| compound | space group | system | functional | remark | result |
|---|---|---|---|---|---|
| TiN(100) (clean surface) | - | (benzene)(1,3-cyclohexadiene)ruthenium adsorbed, 1.16 nm² cell | rev-vdW-DF2//r2SCAN+rVV10 | not checked against measurements; the adsorbed molecule has a nearly broken bond | E_ads of the molecule (negative = bound) -0.90 eV |
| SiBr(CH3)3* → SiBr(CH3)2* + CH3* on Mo(110) | - | - | rev-vdW-DF2 | this method missed its lab check; the path may rise further; only an estimate, as no saddle converged; further bonds break past the saddle; the top lies below the separated reactants or products | transition-state energy relative to the adsorbed reactant 0.32 eV; transition-state energy referenced to the vapour-phase reactant -0.51 eV |
| magnesia | - | P(i) center, in the lowest form on its migration path | hybrid DFT (HSE06) | not checked against measurements | trace of the relaxation volume tensor for q = -1, EF at the VBM 35.6 Å³; relaxation volume at charge -1, Fermi level at the bottom of the conduction band 25.3 Å³ |
| reaction of Co(tmeda)Cl2* with Al(CH3)2Cl* to form Co(tmeda)Cl* and Al(CH3)2Cl2* on Al/Co-terminated CoAl(110) | - | tmeda: tetramethylethylenediamine | optB88-vdW//rev-vdW-DF2 | the same calculation in rev-vdW-DF2 missed its lab check; close to its periodic image, so may depend on the cell's size; only an estimate, as no saddle converged; further bonds break past the saddle | E_act vs. separately adsorbed reactants 0.53 eV |
| gaseous Rh(MeCp)2 | - | name: bis(methylcyclopentadienyl)rhodium | ωB97M-V//ωB97X-D3(BJ) | - | spin multiplicity of the ground state 2 |
| zinc-blende CdTe | F-43m | interstitial H, charge -1, C2v symmetry, local vibrational mode: the 3rd highest of 3, a bend or wag of H across its bonds to Cd and Cd | DFT (r2SCAN) | - | harmonic vibrational frequency 561 cm⁻¹; ω_harm (64-site cell, 1 k-point) 565 cm⁻¹; harmonic vibrational frequency of the deuterated defect (H → D) 398 cm⁻¹ |
| As DB [one Al, one Ga, one In back-bonded] near the Al2O3/As-terminated In0.5Ga0.5As(001) interface | - | 1.1 Å into the In0.5Ga0.5As from interface 1, the upper As-terminated (001) face of In0.5Ga0.5As against Al2O3, total charge 0, reaction: As• + H2 → As-H + H | DFT (r2SCAN) | one path at one site in one model; the released atom ends up bonded, not free; only H's modes are counted, with one too many at the saddle; not checked against measurements | forward-barrier shift from zero-point motion with hydrogen -0.142 eV; ZPE(TS) − ZPE(initial state), D isotope -0.101 eV; ΔZPE of the reverse barrier with hydrogen -0.132 eV; zero-point shift of the backward barrier, ²H -0.093 eV; zero-point energy contribution to ΔE of reaction, with hydrogen -0.011 eV; ZPE correction to the reaction energy (D) -0.007 eV |
| gas-phase dissociative electron attachment e⁻ + GeCl2(OEt) → GeCl2⁻ + OEt | - | - | PBE0-D3(BJ)//ωB97X-D3(BJ) | not checked against measurements; a structure keeps a stray imaginary mode | 0 K thermochemical threshold energy 0.14 eV |